First-principles data

crystal & symmetry & system & method & remark & isotropic surface stress f (tensile positive) [N/m] \\
\hline
Ni₂TiAl (110) surface & Fm-3m, no. 225 & terminated by Ni₂TiAl over Ni₂TiAl & DFT-r2SCAN & - & 2.8 \\
NaTmS₂ (10-14) surface & R-3m, no. 166 & terminated by S over NaTm & DFT-r2SCAN & 4f levels left out & 0.8 \\
AgZn₂InS₄ (001) surface & I-42m, no. 121 & terminated by half a plane of Zn over 2 S & DFT-r2SCAN & - & -0.4 \\
TiBi₂ (010) surface & Fddd, no. 70 & terminated by Bi over Ti₂Bi₂ & DFT-r2SCAN & - & 1.7 \\
HoCu4Cd & F-43m & (110) surface, ending in half a plane of Cu over HoCu2Cd & DFT-r2SCAN & - & 1.3 \\
WMo2 & Fmmm & (010) surface, ending in WMo2 over WMo2 & DFT-r2SCAN & - & 3.5 \\
Sc₂RuAg₃ (100) surface & P4/mmm, no. 123 & terminated by half a plane of RuAg₂ over Sc₂Ag & DFT-r2SCAN & - & 1.4 \\
Ba3Ru2IrO9 & R-3m & (01-12) surface, ending in half a plane of O over BaO & DFT-r2SCAN & - & 0.7 \\
CoGa₂F₉ (100) surface & C2/m, no. 12 & terminated by half a plane of F over Ga & r2SCAN+U & - & 0.8 \\
LaYbSe₃ (010) surface & Cmcm, no. 63 & terminated by half a plane of La over 2 Se & r2SCAN+rVV10 & - & -0.5 \\
Ag₂SiTe₃ (100) surface & P2₁/c, no. 14 & terminated by AgTe over Ag & r2SCAN+rVV10 & - & -0.1 \\
Nb₄SiTe₄ (010) surface & Pbam, no. 55 & terminated by Te over Te and Nb & r2SCAN+rVV10 & - & 0.1 \\
PtPb₃Bi (210) surface & P4₂/mnm, no. 136 & terminated by Pb over Pb and 2 Pb & r2SCAN+rVV10 & - & 0.7 \\
BaRh2Si9 & C2/c & (021) surface, ending in Ba (out of BaRh) over Si, Rh (out of BaRh) and Si & DFT-r2SCAN & - & 0.9 \\
BaSrAg3 & Cmcm & (001) surface, ending in BaSrAg3 over BaSrAg3 & DFT-r2SCAN & - & 0.4 \\
SnGeSe2 & Pmc21 & (110) surface, ending in Se over Se and SnGe & r2SCAN+rVV10 & - & 0.0 \\
indium monoselenide (InSe) & I4/mmm, no. 139 & (110) slab, terminated by InSe over InSe & DFT-r2SCAN & - & 0.4 \\
MnAuSn (110) surface & F-43m, no. 216 & terminated by MnAuSn over MnAuSn & DFT-r2SCAN & - & 1.1 \\
LaPd₄Pt₂ (101) surface & I4/mmm, no. 139 & terminated by 2 Pd over Pt & DFT-r2SCAN & - & 1.8 \\
Ta₂P (100) surface & Pnnm, no. 58 & terminated by P over Ta & DFT-r2SCAN & - & 2.3 \\
BaP4Te2 & Pnma & (001) surface, ending in Te over P, P, BaTe and 2 P & r2SCAN+rVV10 & - & 0.0 \\
LuNi4Cd & F-43m & (100) surface, ending in half a plane of Cd over 2 Ni & DFT-r2SCAN & - & 1.5 \\
Th₂Pd₂In (100) surface & P4/mbm, no. 127 & terminated by half a plane of In over Pd & DFT-r2SCAN & - & 1.1 \\
CaFe2P2 & I4/mmm & (101) surface, ending in P over Fe & DFT-r2SCAN & - & -0.1 \\
Mg₂ZnIn (102) surface & P4/mmm, no. 123 & terminated by Mg over ZnIn & DFT-r2SCAN & - & 1.5 \\
Ca4Ni2Zn3 & C2/m & (001) surface, ending in Ca over Zn & DFT-r2SCAN & - & -0.2 \\
Fe₅Al₂Si (101) surface & I4/mmm, no. 139 & terminated by half a plane of Fe over Fe and Al & DFT-r2SCAN & - & 1.5 \\
MnCo₃Ga₂ (10-10) surface & P-3m1, no. 164 & terminated by MnCo₂Ga over Co₂Ga₂ & DFT-r2SCAN & - & 1.1 \\
Nb₃SiC (100) surface & Cmcm, no. 63 & terminated by Nb₃SiC over Nb₃SiC & DFT-r2SCAN & - & 1.6 \\
Ba3Pt4In4 & Immm & (011) surface, ending in Ba over In and Pt & DFT-r2SCAN & - & 1.5 \\
Er5Au2Bi & I4/mcm & (001) surface, ending in half a plane of Bi over 2 Er & DFT-r2SCAN & - & 0.3 \\
RbVO₂(SeO₄)·3H₂O (10-1) surface & P2₁, no. 4 & terminated by half a plane of Rb₂O₂ over H & DFT-r2SCAN & - & 0.1 \\